Computed values

* orthorhombic ordered Mg$_{0.25}$Cd$_{0.75}$Te (space group Pmm2): PBEsol lowest optical phonon at the zone centre (negative if imaginary) 32.47 cm⁻¹, mean lattice thermal conductivity at 300 K 4.416 W/(m K), mean lattice thermal conductivity at 300 K with a single isotope of each element 4.485 W/(m K)
* rhombohedral Na$_2$ZnGeCl$_6$ (space group R3): PBEsol lowest optical phonon at the zone centre (negative if imaginary) 37.10 cm⁻¹, mean electronic relative permittivity 3.092, long-wavelength refractive index (mean over directions) 1.758, birefringence (extraordinary less ordinary index) -0.081
* ZnRuAs (space group P4/nmm): MACE-MPA-0 (machine-learned potential) elastic constant C44 28.74 GPa, Poisson's ratio (Hill average) 0.314, longitudinal speed of sound in a polycrystal 4.491 km/s, transverse speed of sound in a polycrystal 2.337 km/s, elastic Debye temperature 305.7 K
* Ge3Sb2SeTe5 (space group R3m): rVV10 bulk modulus 33 GPa
* monoclinic La$_2$Zn$_2$AsP (space group C2/m): HSE06 calculated band gap 0.00 eV
* monoclinic Mg$_3$ZnSeTe$_3$ (space group Cm): HSE06 volume 30.7 Å³ per atom
* trigonal LiPd$_2$Au$_9$ intermetallic (space group P$\bar{3}$m1): PET-OMat-S (machine-learned potential) volume 17.1 Å³ per atom
* tetragonal NbAu$_2$ intermetallic (space group I4/mmm): optB88-vdW density of states within about 0.2 eV of the Fermi level 0.795 states/eV per atom, mean Fermi velocity 3.259 10⁵ m/s
* cubic TiPtCu$_4$ intermetallic (space group F$\bar{4}$3m), shear strain of +1.5% between the [110] and [001] directions: r2SCAN lowest optical phonon at the zone centre (negative if imaginary) 77.33 cm⁻¹
* RbLiTeF6 (space group P312): PBEsol volume 17.9 Å³ per atom
* cubic Sm$_2$Rh$_6$BC (space group Fm$\bar{3}$m): HISS magnetic moment 0.93 μB per atom
* Mo2N (space group Pnnm): HISS+SOC density of states within about 0.2 eV of the Fermi level 0.468 states/eV per atom